With r²SCANh, we obtain for fluorite CdF2 in Fm-3m a Γ-point TO mode frequency of 225 cm^-1. In experiments on it, the zone-centre TO phonon is 200 cm⁻¹ (fluorite, far-IR reflectance). With DFT (LDA), we obtain for wurtzite CdSe in P63mc (remark: the highest polar mode's) a Γ-point TO mode frequency of 177 cm^-1. When CdSe (P63mc) is measured, the zone-centre TO phonon is 172 cm⁻¹ (wurtzite, single crystal, E1). With r²SCANh, we obtain for 1T-PtS2 in P-3m1 (remark: the highest polar mode's) a Γ-point TO mode frequency of 338 cm^-1. With optB88-vdW, we obtain for rock-salt AgF a Γ-point TO mode frequency of 182 cm^-1. When it is measured, the zone-centre TO phonon is 5.1 THz (NaCl structure).